Ta on top of Cd2SeTe(110) by r2SCAN with HSE06 band edges (remark: this method failed a lab check: a barrier's change between two contacts on one III–V crystal; this method failed a lab check: a barrier's change between two nitrides or other such compounds on Si or Ge) → Schottky barrier to the conduction band -0.356 eV, Schottky barrier to the valence band 1.45 eV